DFT results

- NiAs-type ScTe, +2% strain applied along the [1-100] axis: HISS N(E) within ~0.2 eV of EF 0.440 states/eV per atom, strain energy 2.141 meV atom⁻¹, uniaxial stress σ (positive in tension) 1.384 GPa
- Sn3TeS3Se2 (P3m1): HSE06+D3(BJ) N(E) within ~0.2 eV of EF 0.087 states/eV per atom